Calculated properties

At the r²SCAN+rVV10 level, the etch step SF4(g) → F (on 1 Ga) + SF3 (on 1 O) (SF4 breaking its S-F bond) on amorphous-phase InGaZnO4 with a clean, unfunctionalized surface (1.16 nm² cell) (remark: one patch of a glass that a learned potential made) shows a ZPE correction to the reactant adsorption energy of 0.02 eV and a vibrational zero-point correction to the product energy with respect to the infinitely separated reactants of 0.02 eV.